Ga3InP4 (P3m1) / DFT (PBEsol) / formation enthalpy: -0.33 eV per atom
Cu2HgSiS4 (Pc) / vdW-DF-cx / cell volume per atom: 19.4 Å^3/atom